Simulation summary

With r²SCAN, we obtain for Na4Zr5O12 in P-3m1 an effective mass of electrons of 0.80 m_e.